Sr<sub>4</sub>AuGa intermetallic [P4/mmm] by PET-OMat-S (machine-learned potential) -> min. optical phonon freq. at Γ (imag. as negative) 27.15 cm-1
CuIn2AsS2 [I-4m2] by MACE-MPA-0+D3(BJ) (machine-learned potential) -> min. optical phonon freq. at Γ (imag. as negative) 48.20 cm-1